Compound	Case	Method	Remark	Shortest pseudocubic lattice parameter [Å]	Length of the middle pseudocubic axis [Å]	Largest pseudocubic lattice parameter [Å]
tetragonal (P42/nmc) HfO2 with Ba on 6.25% of the cation sites and Mo on 6.25% of the cation sites	stress-free, one quasi-random Hf28Ba2Mo2O64 cell	LDA	not checked against measurements; the tetragonal cell is distorted, and is tetragonal only on average	5.066	5.095	5.143
non-polar orthorhombic (Pbcn) HfO2 with Ca on 3.12% of the cation sites and compensating vacancies on 1.56% of the O sites	clamped to the polar phase's (001) plane at -2% biaxial strain, in its own lowest orientation, one quasi-random Hf31CaO63 cell	r2SCAN+rVV10	not checked against measurements	4.921	5.131	5.698